MoO2I2* + Al* → MoO2I* + AlI* on Mo(321); rev-vdW-DF2 (remark: this method missed its lab check); E_act vs. separately adsorbed reactants 0.46 eV
N2H4* + F* → NH2NH* + HF* on Ru(0001); rev-vdW-DF2 (remark: this method missed its lab check; a lower minimum lies just before the saddle); E_act vs. separately adsorbed reactants 0.41 eV